Computed values

PBEsol on r2SCAN+rVV10 geometries run on unsupported 6-cation-layer (001) slab cleaved from ferroelectric o-ZrO₂ (Pca21), polar direction c, 1×2 lateral cell, positive face capped with 2 OH⁻ and negative face with 2 H⁺, 2 Ga atoms on the Zr sublattice and 1 vacant O site per 53 Å² cell, dopants confined to the outermost cation layer of the negative-polarity face (remark: not checked against measurements) finished: dopant solution energy per Ga atom, β-Ga₂O₃ consumed and monoclinic ZrO₂ released = -0.046 eV per Ga